Simulation summary

Task: estimate the collision-limit rate theory on ωB97M-V//ωB97X-D3(BJ) result for the vapor-phase conversion of CuCl and Ga(CH₃)₃ into Cu(CH₃) and Ga(CH₃)₂Cl by exchange of ligands (remark: not checked against measurements; no saddle was found, and the real rate may be far lower; the pair may be trapped as a complex).
Answer: decadic logarithm of an upper limit on the reaction rate constant in cm³ per molecule per second at 100 °C in the high-pressure limit -9.6, decadic logarithm of an upper limit on the reaction rate constant in cm³ per molecule per second at 200 °C in the high-pressure limit -9.6, decadic logarithm of an upper limit on the reaction rate constant in cm³ per molecule per second at 300 °C in the high-pressure limit -9.5 and decadic logarithm of an upper limit on the reaction rate constant in cm³ per molecule per second at 400 °C in the high-pressure limit -9.5

Q: What does collision-limit rate theory on r2SCAN-D4//ωB97X-D3(BJ) give for the reaction of ScBr₂F with HF to form ScBrF₂ and HBr in the gas phase (remark: the same calculation in ωB97M-V missed its lab check on rates; no saddle was found, and the real rate may be far lower)?
A: The decadic logarithm of an upper limit on the reaction rate constant in cm³ per molecule per second at 100 °C in the high-pressure limit is -9.3, the decadic logarithm of an upper limit on the reaction rate constant in cm³ per molecule per second at 200 °C in the high-pressure limit is -9.2, the decadic logarithm of an upper limit on the reaction rate constant in cm³ per molecule per second at 300 °C in the high-pressure limit is -9.2 and the decadic logarithm of an upper limit on the reaction rate constant in cm³ per molecule per second at 400 °C in the high-pressure limit is -9.2.

Q: What does collision-limit rate theory on PBE0-D3(BJ)//ωB97X-D3(BJ) give for the gas-phase ligand exchange CuI + SiH2Cl2 → CuH + SiHCl2I (remark: not checked against measurements; no saddle was found, and the real rate may be far lower; a second search found a slower path, over a saddle)?
A: The decadic logarithm of an upper limit on the reaction rate constant in cm³ per molecule per second at 100 °C in the high-pressure limit is -21.5, the decadic logarithm of an upper limit on the reaction rate constant in cm³ per molecule per second at 200 °C in the high-pressure limit is -19.0, the decadic logarithm of an upper limit on the reaction rate constant in cm³ per molecule per second at 300 °C in the high-pressure limit is -17.3 and the decadic logarithm of an upper limit on the reaction rate constant in cm³ per molecule per second at 400 °C in the high-pressure limit is -16.1.

Q: What does collision-limit rate theory on r2SCAN-D4//ωB97X-D3(BJ) give for the reaction of Al(CH₃O)Cl₂ with CH₃OH to form Al(CH₃O)₂Cl and HCl in the gas phase (remark: the same calculation in ωB97M-V missed its lab check on rates; no saddle was found, and the real rate may be far lower; the pair may be trapped as a complex)?
A: The decadic logarithm of an upper limit on the reaction rate constant in cm³ per molecule per second at 100 °C in the high-pressure limit is -13.5, the decadic logarithm of an upper limit on the reaction rate constant in cm³ per molecule per second at 200 °C in the high-pressure limit is -12.9, the decadic logarithm of an upper limit on the reaction rate constant in cm³ per molecule per second at 300 °C in the high-pressure limit is -12.5 and the decadic logarithm of an upper limit on the reaction rate constant in cm³ per molecule per second at 400 °C in the high-pressure limit is -12.2.

Task: estimate the collision-limit rate theory on ωB97M-V//ωB97X-D3(BJ) result for the reaction of HfF₄ with CH₃CH₂OH to form Hf(CH₃CH₂O)F₃ and HF in the gas phase (remark: this method missed its lab check on rates; no saddle was found, and the real rate may be far lower).
Answer: decadic logarithm of an upper limit on the reaction rate constant in cm³ per molecule per second at 100 °C in the high-pressure limit -13.2, decadic logarithm of an upper limit on the reaction rate constant in cm³ per molecule per second at 200 °C in the high-pressure limit -12.4, decadic logarithm of an upper limit on the reaction rate constant in cm³ per molecule per second at 300 °C in the high-pressure limit -11.9 and decadic logarithm of an upper limit on the reaction rate constant in cm³ per molecule per second at 400 °C in the high-pressure limit -11.5

Q: What does collision-limit rate theory on ωB97M-V//ωB97X-D3(BJ) give for the gas-phase ligand exchange PtCl2(CO)2 + Al(N(CH3)2)3 → Pt(N(CH3)2)Cl(CO)2 + Al(N(CH3)2)2Cl (remark: not checked against measurements; no saddle was found, and the real rate may be far lower; one step's saddle wasn't found in DFT; the pair may be trapped as a complex)?
A: The decadic logarithm of an upper limit on the reaction rate constant in cm³ per molecule per second at 100 °C in the high-pressure limit is -9.8, the decadic logarithm of an upper limit on the reaction rate constant in cm³ per molecule per second at 200 °C in the high-pressure limit is -9.7, the decadic logarithm of an upper limit on the reaction rate constant in cm³ per molecule per second at 300 °C in the high-pressure limit is -9.7 and the decadic logarithm of an upper limit on the reaction rate constant in cm³ per molecule per second at 400 °C in the high-pressure limit is -9.6.

Task: estimate the collision-limit rate theory on ωB97M-V//ωB97X-D3(BJ) result for the gas-phase protolysis ScCp2Cl + CH3CH2OH → Sc(CH3CH2O)Cp2 + HCl (remark: this method missed its lab check on rates; no saddle was found, and the real rate may be far lower).
Answer: decadic logarithm of an upper limit on the reaction rate constant in cm³ per molecule per second at 100 °C in the high-pressure limit -18.3, decadic logarithm of an upper limit on the reaction rate constant in cm³ per molecule per second at 200 °C in the high-pressure limit -16.8, decadic logarithm of an upper limit on the reaction rate constant in cm³ per molecule per second at 300 °C in the high-pressure limit -15.8 and decadic logarithm of an upper limit on the reaction rate constant in cm³ per molecule per second at 400 °C in the high-pressure limit -15.1

Q: What does collision theory for hard spheres 5 Å across give for gas-phase abstraction from Al(C₂H₅)₃ by atomic chlorine to form Al(C₂H₄)(C₂H₅)₂ and HCl (remark: not checked against measurements; no saddle was found, and the real rate may be far lower; the pair may be trapped as a complex)?
A: The decadic logarithm of an upper limit on the reaction rate constant in cm³ per molecule per second at 100 °C in the high-pressure limit is -9.4, the decadic logarithm of an upper limit on the reaction rate constant in cm³ per molecule per second at 200 °C in the high-pressure limit is -9.3, the decadic logarithm of an upper limit on the reaction rate constant in cm³ per molecule per second at 300 °C in the high-pressure limit is -9.3 and the decadic logarithm of an upper limit on the reaction rate constant in cm³ per molecule per second at 400 °C in the high-pressure limit is -9.2.